At the DFT-r2SCAN level, Ga-site Ni in ordered Ga0.75Al0.25P in P-43m (alloy with an ordered atomic arrangement) shows a Bader charge of the Ni atom in charge state 0 of 0.45 e, a Bader charge of the Ni atom in charge state -1 of 0.43 e and a Bader charge of the Ni atom in charge state -2 of 0.25 e.